DFT results

amorphous SiO2 with 4.1 OH per nm², etch step (*O)SiF3 + HCl(g) + H2O(g) → *OH + H2O(g) + SiClF3(g) (HCl breaking the last Si-O back bond, with H2O as the proton's relay; once the site has reacted with 2 HF), at a site where one Si atom starts bonded to F at 1.56, F at 1.57, F at 1.57, O at 1.60 Å, 1.45 nm² cell by HSE06-D3(BJ)//r2SCAN+rVV10 (remark: r2SCAN+rVV10 missed its lab check on barriers; one patch of a glass that a learned potential made; one site of one small amorphous model; the surface is metastable, as it has a lower form) => ΔE‡ relative to the adsorbed state 0.96 eV, relative energy of the transition state, with the separated reactants as zero 0.01 eV, barrier for the reverse step, starting from the adsorbed products 0.37 eV, overall barrier including desorption (largest rise from any state to a later one) 1.28 eV